Na2TlBiI6 (space group R3), neutral I vacancy (site 2 of 2), 30-atom cell by r2SCAN -> average outward breathing displacement of the defect's nearest neighbours -0.236 angstrom